DFT results

Y2Au3Zn [R-3m] / r²SCAN+SOC / formation energy: -0.64 eV per atom
MgGe2S2Se [Immm] / HSE06 / formation energy: -0.55 eV per atom
Zn3S2Se [Cmc2_1] / r²SCAN / formation energy: -0.94 eV per atom
RbTaAs2 [I-42d] / PBEsol / formation energy: -0.11 eV per atom
HfNiGe2 [P4/nmm] / PET-OMat-S (machine-learned potential) / formation energy: -0.52 eV per atom
La2InSi2 [Immm] / LDA / formation energy: -0.66 eV per atom
La2YCu3O6 [C2/m] / PBEsol / formation energy: -2.38 eV per atom
Lu4SiGe3O14 [R-3m] / SCAN+rVV10 (remark: doubtful: it includes the strain energy of another functional's geometry) / formation energy: -3.08 eV per atom
NbIr2Ga [I4/mmm] / HSE06 / formation energy: -0.75 eV per atom
GaBr2 [C2/m] / r²SCAN+D3(BJ) / formation energy: -1.04 eV per atom
Sr2CdO3 [I4/mmm] / PBEsol / formation energy: -2.21 eV per atom
VCo [Pm-3m] / LDA / formation energy: -0.06 eV per atom
LaAuGa2 [R-3m] / r²SCAN / formation energy: -0.72 eV per atom
Ni2AgSn [P6_3/mmc] / PET-OMat-S (machine-learned potential) / formation energy: 0.00 eV per atom
RuRh3Al4 [P4/mmm] / PBEsol / formation energy: -1.01 eV per atom
NaCd2InS4 [I-42m] / LDA / formation energy: -0.79 eV per atom
Sn2Pb2SSe3 [R3m] / revTPSS / formation energy: -0.53 eV per atom
half-Heusler TiCoAs [F-43m] / PET-OMat-S+D3(BJ) (machine-learned potential) / formation energy: -0.88 eV per atom
GaAl2P2As [P3m1] / PET-MAD-S 1.6+D3(BJ) (machine-learned potential) / formation energy: -0.60 eV per atom
IrPtAl2 [Cmme] / LDA / formation energy: -0.89 eV per atom
ScPdGe [P-62m] / AM05 / formation energy: -0.98 eV per atom
AuCu2In [P4/mmm] / LDA (remark: doubtful: it includes the strain energy of another functional's geometry) / formation energy: -0.07 eV per atom
MgHfRhGa [F-43m] / r²SCAN-L / formation energy: -0.52 eV per atom
Sb2O2Te [I4/mmm] / HSE06 / formation energy: -0.67 eV per atom
KNbO2 [R3m] / r²SCAN / formation energy: -2.34 eV per atom
Ca2VO3 [Immm] / vdW-DF-cx (remark: doubtful: it includes the strain energy of another functional's geometry) / formation energy: -2.79 eV per atom
Ag2CdSiSe2S2 [Pc] / PBEsol / formation energy: -0.40 eV per atom
NdTeSe2O [P4/nmm] / SevenNet-l3i5 (machine-learned potential) / formation energy: -1.50 eV per atom
TiNb3CN3 [Pm-3m] / r²SCAN / formation energy: -1.21 eV per atom
LiTi2Ir3 [P4/mmm] / SevenNet-l3i5 (machine-learned potential) / formation energy: -0.80 eV per atom
Be3Cd3Se2Te4 [P3m1] / HSE06 / formation energy: -0.47 eV per atom
Ca2BiNbO6 [C2/m] / PBEsol / formation energy: -2.57 eV per atom